formula, system, functional, length of the newly formed F-In bond in the product [Å], length of the newly formed Nb-O bond in the product [Å]
clean (111) surface of bixbyite In₂O₃, "ligand transfer O* + NbF5 → O-NbF4* + F*, which hands F to a top In atom (originally bonded to 5 O), 1.78 nm² cell", r²SCAN+rVV10, 2.16, 1.70